First-principles data

Calculations on K2ZrTaN6 (P4/mmm) (P4/mmm order with 67% unlike pairs) with r2SCAN+SOC yield a calculated E_g of 0.0 eV.
Calculations on tetragonal BeHg4Te5 (I-4, tetragonal) (+1.6% biaxial strain in the (001) plane) with HSE06 yield a calculated E_g of 0.5 eV.